{"formula": "Ge vacancy near the SiO2/strained Si0.5Ge0.5(001) interface (in-plane lattice parameter of Si)", "case": "9.1 Å from interface 2 on the Si0.5Ge0.5 side, at a site with 2 Ge and 2 Si nearest neighbours", "xc": "HSE", "remark": "one site in one model", "net spin magnetic moment in charge state -1 [μB]": 1, "shortest Si-Ge internuclear distance across the vacancy with the defect in charge state -1 [Å]": 3.03, "largest local magnetic moment by Hirshfeld analysis, on Si, charge state -1 [μB]": 0.25}
{"formula": "Fe on Ga's site with added H near the interface of SiO2 on the polar faces of GaN", "case": "SiO2/GaN interface 1, gallium-polar (0001) orientation of the GaN, 3.2 Å into the GaN", "xc": "HSE", "remark": "one site in one model; its depth differs with its charge", "net spin magnetic moment in charge state +1 [μB]": 5, "largest local magnetic moment by Hirshfeld analysis, on Fe, charge state +1 [μB]": 4.00}
{"formula": "an O vacancy with 2 N in place of 2 O beside it near the interface of orthorhombic HfO2(100) on amorphous SiO2", "case": "0.7 Å into the orthorhombic HfO2 from interface 1", "xc": "HSE", "remark": "one site in one model; involves a charge at which two N have bonded as N2 or its anion; its depth differs with its charge", "net spin magnetic moment in charge state +6 [μB]": 0.00}
{"formula": "O vacancy with added H and F near the interface of amorphous SiO2 on amorphous InGaZnO4", "case": "at a depth of 1.2 Å in amorphous InGaZnO4 from interface 2", "xc": "HSE", "remark": "one site in one model", "net spin magnetic moment in charge state 0 [μB]": 0.00}
{"formula": "a C dangling bond (backed by three Si) with Al in place of the C near the interface of SiO2 on the polar faces of 4H-SiC", "case": "0.9 Å into the 4H-SiC from interface 2, the C face, (000-1), of 4H-SiC against SiO2", "xc": "HSE", "remark": "one site in one model; its depth differs with its charge", "net spin magnetic moment in charge state +1 [μB]": 1, "minimum bond length at the Al atom (Al–O bond), charge state +1 [Å]": 2.048, "IAO charge of the Al atom, charge state +1 [e]": 0.49, "largest local magnetic moment by Hirshfeld analysis, on Si, charge state +1 [μB]": 0.35}
{"formula": "C vacancy near the Al2O3/4H-SiC(0001) interface", "case": "4H-SiC(000-1) C face against Al2O3, interface 2, 5.9 Å into the 4H-SiC, 4 Si nearest neighbours", "xc": "HSE", "remark": "one site in one model", "net spin magnetic moment in charge state -2 [μB]": 0.00, "smallest Si-Si interatomic distance across the vacant site (charge state -2) [Å]": 2.46}
{"formula": "V_As + S near the Al2O3/In0.5Ga0.5As(001) interface with cation termination", "case": "d = 2.0 Å into In0.5Ga0.5As, measured from interface 1 (Al2O3 on the upper, cation-terminated (001) face of In0.5Ga0.5As)", "xc": "HSE", "remark": "one site in one model", "net spin magnetic moment in charge state +1 [μB]": 0.00, "minimum bond length at the S atom (S–In bond), charge state +1 [Å]": 2.380, "IAO charge of the S atom, charge state +1 [e]": -0.30}
{"formula": "one O atom on free-standing graphene with a four-atom hole (one C and its three neighbours) whose 6 rim atoms each carry one H", "case": "at the transition state for passing through", "xc": "r2SCAN+rVV10", "total spin magnetic moment [μB]": 0.00}
{"formula": "an O vacancy with added 2 H near the interface of Si4O5N2 on Si(001)", "case": "4.7 Å into the amorphous Si4O5N2 from interface 1", "xc": "HSE", "remark": "one site in one model; its depth differs with its charge", "net spin magnetic moment in charge state 0 [μB]": 0.00}
{"formula": "a regular Si atom (as a self-trapping site) near the interface of La-doped HfO2/SiO2 on Si(001)", "case": "2.0 Å into the amorphous SiO2 from interface 4, the lower (001) face of Si against SiO2, at a site bonded to 4 O", "xc": "HSE", "remark": "one site in one model", "net spin magnetic moment in charge state 0 [μB]": 0.00}
{"formula": "N substituting for O near the SiO2/Al0.25Ga0.75N interfaces on both polar faces", "case": "SiO2/Al0.25Ga0.75N interface #2 (N-polar, (000-1)), 2.5 Å on the amorphous SiO2 side, bonded to 2 Si", "xc": "HSE", "remark": "one site in one model", "net spin magnetic moment in charge state +2 [μB]": 1, "minimum bond length at the N atom (N–O bond), charge state +2 [Å]": 1.314, "IAO charge of the N atom, charge state +2 [e]": -0.25, "largest local magnetic moment by Hirshfeld analysis, on N, charge state +2 [μB]": 0.57}
{"formula": "V_O + S near the interface of a-HfO2 on a-In2O3", "case": "at a depth of 0.0 Å in amorphous HfO2 from interface 1", "xc": "HSE", "remark": "one site in one model", "net spin magnetic moment in charge state 0 [μB]": 0.00, "minimum bond length at the S atom (S–In bond), charge state 0 [Å]": 2.451, "IAO charge of the S atom, charge state 0 [e]": -0.41}
{"formula": "an O vacancy near the interface of amorphous La2O3 on amorphous HfO2", "case": "5.8 Å into the amorphous La2O3 from interface 2, at a site bonded to 4 La", "xc": "HSE", "remark": "one site in one model", "net spin magnetic moment in charge state +1 [μB]": 1, "smallest La-La interatomic distance across the vacant site (charge state +1) [Å]": 3.85, "largest local magnetic moment by Hirshfeld analysis, on La, charge state +1 [μB]": 0.25}
{"formula": "one F atom on suspended monolayer hexagonal BN with a 21.8° tilt boundary composed of pentagon and heptagon rings that has B–B bonds", "case": "TS geometry for translocation, relaxed defect not the same on both sides, one termed the upper side", "xc": "HSE06-D3(BJ) on r2SCAN+rVV10 geometries", "remark": "bonds of the sheet break open", "total spin magnetic moment [μB]": 1}
{"formula": "Ga adatom defect in free-standing monolayer WSe2 (2H phase)", "xc": "HSE", "remark": "such sites, shapes and spins missed their lab check", "overall spin moment when the charge is +1 [μB]": 0.0, "Ga–Se bond length to the nearest neighbor (q = +1) [Å]": 2.83, "perpendicular height of the Ga atom above the sheet's outermost atomic plane for q = +1 [Å]": 2.06, "Ga Bader charge, charge state +1 [e]": 0.68, "overall spin moment when the charge is 0 [μB]": 1, "Ga–Se bond length to the nearest neighbor (q = 0) [Å]": 2.80}
{"formula": "interstitial O near the interfaces of the Si(001)/SiO2/Hf0.5Zr0.5O2 stack", "case": "1.5 Å into the amorphous SiO2 from interface 3, the second interface of SiO2 with Hf0.5Zr0.5O2, bonded to 1 O + 1 Si at charge 0, bonded to 2 Si at charge -2", "xc": "HSE", "remark": "one site in one model", "net spin magnetic moment in charge state -1 [μB]": 1, "minimum bond length at the O atom (O–Si bond), charge state -1 [Å]": 1.619, "IAO charge of the O atom, charge state -1 [e]": -0.71, "largest local magnetic moment by Hirshfeld analysis, on O, charge state -1 [μB]": 0.51}